## Ti11O14 (space group P-1)
r2SCAN+U results
hole mass (along [1−10]): 0.92 m_e

## Ho4N2S3 (space group C2/m)
r²SCAN results
hole mass (at 9° from the normal to the ab plane): 0.33 m_e
hole mass (along b): 1.2 m_e
hole mass (at 9° from a): 3.6 m_e